Simulation summary

* KLaHf2O6 (space group P4/mmm, No. 123): SevenNet-0 (machine-learned potential) Hill-averaged shear modulus GH 87.63 GPa, VRH-averaged elastic modulus E 224.0 GPa, elastic tensor component C11 306.8 GPa, elastic tensor component C12 78.62 GPa, elastic tensor component C13 102.4 GPa, elastic tensor component C33 340.8 GPa
* Zr2Ir2BiSb (space group P-4m2): PET-OMAD-S (machine-learned potential) Hill-averaged shear modulus GH 51.70 GPa, VRH-averaged elastic modulus E 138.1 GPa, elastic tensor component C11 214.3 GPa, elastic tensor component C12 99.96 GPa, elastic tensor component C13 107.2 GPa, elastic tensor component C33 202.3 GPa
* Au2Cu3In (space group P-62m, No. 189): PET-MAD-S 1.6 (machine-learned potential) Hill-averaged shear modulus GH 29.94 GPa, VRH-averaged elastic modulus E 82.88 GPa, elastic tensor component C11 146.0 GPa, elastic tensor component C12 110.2 GPa, elastic tensor component C13 93.79 GPa, elastic tensor component C33 186.7 GPa
* ordered Mg0.25Cd0.75Se0.25Te0.75 (space group Cm, No. 8): MACE-MPA-0+D3(BJ) (machine-learned potential) Hill-averaged shear modulus GH 11.68 GPa, VRH-averaged elastic modulus E 31.93 GPa, ν (Hill average) 0.367, polycrystalline longitudinal sound velocity 3.281 km s⁻¹, polycrystalline transverse sound velocity 1.503 km s⁻¹, θD from the mean sound velocity 157.1 K
* YAgSSe (space group Cmm2, No. 35): PET-OMat-S (machine-learned potential) Hill-averaged shear modulus GH 28.69 GPa, VRH-averaged elastic modulus E 73.83 GPa, ν (Hill average) 0.287, polycrystalline longitudinal sound velocity 4.188 km s⁻¹, polycrystalline transverse sound velocity 2.290 km s⁻¹, θD from the mean sound velocity 265.9 K
* NaAgN2O6 (space group R-3, No. 148): DFT (PBEsol) Hill-averaged shear modulus GH 11.63 GPa, VRH-averaged elastic modulus E 31.54 GPa, Γ-point frequency of the computational cell's topmost phonon branch 1363 cm-1, mixing enthalpy with respect to R-3c NaNO3 and R-3c AgNO3 -1.027 meV atom⁻¹, ν (Hill average) 0.355, polycrystalline longitudinal sound velocity 3.916 km s⁻¹
* La2ZnO4 (space group I4/mmm): PET-OMat-S (machine-learned potential) Hill-averaged shear modulus GH 49.48 GPa, VRH-averaged elastic modulus E 130.8 GPa, elastic tensor component C11 200.8 GPa, elastic tensor component C12 147.9 GPa, elastic tensor component C13 56.43 GPa, elastic tensor component C33 192.6 GPa
* SnGe7Si4 (space group P1): PET-MAD-S 1.6 (machine-learned potential) Hill-averaged shear modulus GH 41.82 GPa, VRH-averaged elastic modulus E 104.4 GPa, Γ-point frequency of the computational cell's topmost phonon branch 466.1 cm-1, mixing enthalpy with respect to Imma Ge2Si and Imma Sn2Si 11.87 meV atom⁻¹, ν (Hill average) 0.248, Vickers hardness (empirical model) 6.314 GPa
* BaScCuTe3 (space group Cmcm, No. 63): PET-OMAD-S (machine-learned potential) Hill-averaged shear modulus GH 23.35 GPa, VRH-averaged elastic modulus E 58.87 GPa, ν (Hill average) 0.261, polycrystalline longitudinal sound velocity 3.416 km s⁻¹, polycrystalline transverse sound velocity 1.944 km s⁻¹, θD from the mean sound velocity 211.4 K
* Hf2W2CN2 (space group Imm2): MACE-MPA-0 (machine-learned potential) Hill-averaged shear modulus GH 116.9 GPa, VRH-averaged elastic modulus E 306.7 GPa, ν (Hill average) 0.311, polycrystalline longitudinal sound velocity 5.373 km s⁻¹, polycrystalline transverse sound velocity 2.812 km s⁻¹, θD from the mean sound velocity 406.0 K
* WMo2C3 (space group Cm, No. 8): PET-MAD-S 1.6 (machine-learned potential) Hill-averaged shear modulus GH 181.0 GPa, VRH-averaged elastic modulus E 450.1 GPa, ν (Hill average) 0.243, polycrystalline longitudinal sound velocity 6.992 km s⁻¹, polycrystalline transverse sound velocity 4.072 km s⁻¹, θD from the mean sound velocity 615.3 K
* Ba2CdSeO6 (space group Fm-3m, No. 225): MACE-MPA-0+D3(BJ) (machine-learned potential) Hill-averaged shear modulus GH 55.58 GPa, VRH-averaged elastic modulus E 141.5 GPa, elastic tensor component C11 172.5 GPa, elastic tensor component C12 69.34 GPa, elastic tensor component C44 58.43 GPa, ν (Hill average) 0.273